Crystal & Space group & System & Functional & Result \\
\hline
Na3FeO3 & Cc & - & r2SCAN+U & K0 60 GPa \\
HfVO4 & P2/c & (11-1) surface & r²SCAN & surface energy γ 1.06 J m-2 \\
Sn5S6 & P-1 & (100) surface & r²SCAN & surface energy γ 0.08 J m-2 \\
Y3GaTe2 & C2/m, No. 12 & - & HSE06 & theoretical VBM–CBM gap 0.00 eV \\